First-principles data

Crystal; Symmetry; System; Theory; E(ε) − E(0) [meV per atom]; Average in-plane stress (tensile positive) [GPa]
InGa2N3; Imm2; +1% isotropic strain within the (100) plane; r²SCAN; 2.765; 3.640